## ordered K₁.₅Na₀.₅PO₃F [P3̄m1, #164], Na_K× defect (6-fold site), 42 atoms per supercell, pure elements as reference
HSE06 hybrid DFT results
remark: doubtful: it includes the strain energy of another functional's geometry
formation energy: 0.42 eV

## Ti₂Ir₃Sn₂ [R3m, #160]
DFT (PBEsol) results
volume: 17.1 Å³ per atom